{"compound": "CsIn₂SbAs (011̄2) surface", "space_group": "#166", "method": "r²SCAN+rVV10", "surface energy γ [J m⁻²]": 0.3}
{"compound": "Ge₃Te₂Cl₆", "space_group": "#14", "method": "r²SCAN+rVV10", "net magnetization [μB/atom]": 0.0}
{"compound": "Al2Rh4O9", "space_group": "P-3c1", "system": "temperature: 300", "method": "Boltzmann equation in r²SCAN", "directionally averaged lattice contribution to the thermal conductivity at 300 K (DFT, r2SCAN) [W/mK]": 31.5, "r2SCAN BTE phonon thermal conductivity κph in the direction of poorest heat conduction at 300 K [W/mK]": 28.33, "ratio of largest to smallest principal lattice thermal conductivity at 300 K from the phonon Boltzmann equation at the r²SCAN level": 1.17, "mean ratio of phonon line width to phonon frequency at 300 K (DFT-BTE, r2SCAN) [%]": 0.57, "fractional contribution of intermode tunnelling to κph at T = 300 K from the phonon Boltzmann equation in r2SCAN [%]": 1.03}
{"compound": "Ag₃CuO₆", "space_group": "#1", "method": "r²SCAN+U", "shear modulus [GPa]": 42, "tensile modulus [GPa]": 110}
{"compound": "Cu₃Sn", "space_group": "#194", "method": "r²SCAN+rVV10", "net magnetization [μB/atom]": 0.0}
{"compound": "AcVO₄", "space_group": "#62", "method": "HSE", "calculated VBM–CBM gap [eV]": 5.4}
{"compound": "Nb₂O₃F₃", "space_group": "#15", "method": "r²SCAN+rVV10", "theoretical density [g/cm³]": 3.89, "formation energy with respect to competing phases [meV per atom]": -5, "cohesive energy (E_coh) [eV per atom]": 6.24, "D(EF) [per eV per atom]": 0.35}
{"compound": "CaAgTeF", "space_group": "#129", "method": "an optimally tuned hybrid (PBE-based, with a spin-orbit correction)", "calculated difference between the minimum direct gap and the fundamental gap with the optimally tuned hybrid functional [eV]": 0.00}
{"compound": "ZnGa₂SnN₄", "space_group": "#121", "system": "temperature: 300", "method": "Boltzmann equation in PET-MAD, on a structure that the potential relaxed and DFT didn't", "average κL at 300 K (MLIP, BTE) [W/mK]": 71.49, "κL along the highest-κL direction (BTE, MLIP, 300 K) [W/mK]": 72.62, "smallest principal value of the MLIP-based BTE lattice thermal conductivity tensor at 300 K [W/mK]": 69.22, "lattice thermal conductivity anisotropy ratio κ_max/κ_min at 300 K (BTE, machine-learned potential)": 1.05, "isotropic average of κl at 300 K in the absence of isotopic disorder (MLFF-based Boltzmann transport calculation) [W/mK]": 83.25, "average fractional linewidth Γ/ω at T = 300 K from the phonon BTE with an ML potential [%]": 0.31}
{"compound": "Zn2SnP2Te", "space_group": "I-4m2", "system": "(001) surface", "method": "r²SCAN+rVV10", "remark": "may be polar", "surface energy γ [J m⁻²]": 1.6}
{"compound": "La5NdAl6O18", "space_group": "P321", "system": "temperature: 300, grain: 20", "method": "HSE", "phonon thermal conductivity along c at 300 K from Boltzmann transport calculations with the HSE06 hybrid functional [W/mK]": 8.96}
{"compound": "Li₂Sn₂S₃", "space_group": "#12", "method": "r²SCAN+rVV10", "E_f [eV per atom]": -0.9}